Simulation summary

dissociation of Mo(acac)2* into Mo(acac)* and acac* on the Mo(110) surface, acac: acetylacetonate by RPBE//rev-vdW-DF2 (remark: this method puts whole depositions too far uphill) -> reaction energy (each species adsorbed separately) -0.34 eV
dissociation of adsorbed cyclo[C(CHCH3)CHCHCHCH] into cyclo[C(CHCH3)CCHCHCH]* and H* on Ni/Si-terminated NiSi(111) by optB88-vdW//rev-vdW-DF2 (remark: not checked against measurements) -> reaction energy (each species adsorbed separately) -0.24 eV
amorphous Al2O3 with 7.2 OH per nm², reaction [C2H5S2]* + MoO2Cl2 → Cl* + [C2H5S2]MoO2Cl at a full inhibitor layer of 1,2-ethanedithiol (bound by ethanedithiol + OH* → C2H5S2* + H2O; 2.7 per nm²), 1.11 nm² cell by optB88-vdW//r2SCAN+rVV10 (remark: not checked against measurements; in the adsorbed product the ligand only bridges to the surface; one patch of a glass that a learned potential made; the slab has a lower form) -> reaction energy (from the separated reactants to the adsorbed products) -1.40 eV
the reaction CH3C* → CH2C* + H* on N/Ti-terminated TiN(100) by rev-vdW-DF2 (remark: not checked against measurements) -> reaction energy (each species adsorbed separately) 0.55 eV
Al(Me-amd)I2* → Al(Me-amd)I* + I* on the Al/Sc-terminated Al3Sc(111) surface, Me-amd: N,N'-dimethylacetamidinate by RPBE//rev-vdW-DF2 (remark: this method puts whole depositions too far uphill; an adsorbate has partly split) -> reaction energy (each species adsorbed separately) -0.45 eV
elementary step WOF4* + SiCl3* → WOF3* + SiCl3F* on Si-terminated tetragonal WSi2(112) by RPBE//rev-vdW-DF2 (remark: this method puts whole depositions too far uphill) -> reaction energy (each species adsorbed separately) -0.62 eV
the reaction SiHN(CH3)2* → SiN(CH3)2* + H* on Si-terminated hexagonal MoSi2(10-11) by RPBE//rev-vdW-DF2 (remark: not checked against measurements) -> reaction energy (each species adsorbed separately) -0.51 eV
bond scission of adsorbed AlHCl that gives AlCl* and H* on ruthenium (0001) by RPBE//rev-vdW-DF2 (remark: this method puts whole depositions too far uphill) -> reaction energy (each species adsorbed separately) -0.05 eV
the reaction CH3CN* → CH2CN* + H* on Cu(111) by RPBE//rev-vdW-DF2 (remark: not checked against measurements) -> reaction energy (each species adsorbed separately) 0.88 eV
surface step AlH(CH3)2* + CuI* → AlH(CH3)2I* + Cu* on the aluminum-terminated (001) face of θ-CuAl2 by rev-vdW-DF2 (remark: this method puts whole depositions too far uphill; the surface itself rearranges) -> reaction energy (each species adsorbed separately) 0.25 eV
H-passivated Si(110) with a single H bonded to every outermost Si atom, reaction Si-H* + PCl3 → Si-Cl* + PHCl2, 1.25 nm² supercell by optB88-vdW//r2SCAN+rVV10 (remark: not checked against measurements) -> reaction energy (from the separated reactants to the adsorbed products) -0.90 eV, reaction energy (from the separated reactants to the separated products) -0.55 eV, desorption energy of the gaseous product 0.35 eV
elementary step NH(ads) + O(ads) → OH(ads) + N(ads) on W(110) by r2SCAN+rVV10//rev-vdW-DF2 (remark: not checked against measurements) -> reaction energy (each species adsorbed separately) 1.07 eV